First-principles data

HfSiO4 (I41/amd), P on Si's site next to a vacancy of Si, charge 0, C1 symmetry | HSE06 at r2SCAN's lattice | average distance between the defect P atom and 4 neighboring O atoms: 1.538 Å | O–O bond length at the defect: 1.303 Å